Simulation summary

| crystal | symmetry | theory | remark | enthalpy of mixing ΔH_mix from the C2221 end members SnGeSi4 and GeCSi4 [meV per atom] |
|---|---|---|---|---|
| monoclinic SnGe2CSi8 | C2, #5 | TPSS | doubtful: it includes the strain energy of another functional's geometry | 93.42 |